r2SCAN predicts that Zr₄AgZn₃ (P4/mmm, #123) has a real part of the dielectric function at 633 nm of 1.6 and an imaginary part of the dielectric function at 633 nm of 23.

r2SCAN gives Ag14InBi (P4/mmm) a real part of the dielectric function at 633 nm of -19 and an imaginary part of the dielectric function at 633 nm of 11.

r2SCAN gives Mg₂Ru₁₂P₇ (P6̄, #174) a real part of the dielectric function at 633 nm of 9.8 and an imaginary part of the dielectric function at 633 nm of 24.

r2SCAN predicts that ScNb₅Ru₆ (P2/m, #10) has a real part of the dielectric function at 633 nm of 9.5 and an imaginary part of the dielectric function at 633 nm of 28.